Calculated properties

DFT-r2SCAN run on tetragonal La₂CoNiC (space group P4/mmm, #123) finished: elastic stiffness c33 = 308.8 GPa, elastic stiffness c44 = 12.21 GPa, Poisson's ratio from the Hill-averaged bulk and shear moduli = 0.340
DFT-PBEsol run on trigonal Al₃B₃Sb₄As₂ (space group P3m1, #156) finished: elastic stiffness c33 = 177.4 GPa, elastic stiffness c44 = 29.17 GPa, Poisson's ratio from the Hill-averaged bulk and shear moduli = 0.276, theoretical Vickers hardness (Hv, empirical model) = 5.769 GPa, polycrystalline longitudinal elastic wave velocity vl = 5.049 km/s, speed of sound (shear waves, polycrystal) = 2.810 km/s